| compound | symmetry | case | method | remark | result |
|---|---|---|---|---|---|
| Zn3S2Se | P3m1 | In substituting for Zn (site 6 of 6), 1 in 18 | rSCAN | doubtful: it includes the strain energy of another functional's geometry | substitution energy 1.98 eV |
| Cd₂SSe(112̄0) | P3m1, trigonal | 8.6 Å film | DFT (PBE) | - | surface energy 0.25 J/m2 |
| Ga₂AlSb₂As | Cm, monoclinic | - | optB88-vdW | doubtful: it includes the strain energy of another functional's geometry | formation energy -0.24 eV/atom |
| WPb₂(0001) | P6₂22, hexagonal | 7.6 Å film | PET-OMAD-S (machine-learned potential) | - | surface energy 0.63 J/m2 |
| Ti₂Mo₃ | C2/m, monoclinic | - | RPBE | - | density of states within about 0.2 eV of the Fermi level 1.014 states/eV per atom |
| In₂AlP₂As(010) | Cm, monoclinic | 6.2 Å film | DFT (PBEsol) | - | ionization energy 5.26 eV |
| Y₃Sc₂AlN₆ | P3m1, trigonal | neutral antisite Y on the Sc sublattice (Y_Sc) (site 2 of 2), 36-atom cell | DFT (PBE) | - | computed gap between filled and empty levels 0.182 eV |
| RuNiAl₃(100) | I4mm, tetragonal | 6.1 Å film | DFT (PBE) | - | density of states within about 0.2 eV of the Fermi level 0.495 states/eV per atom |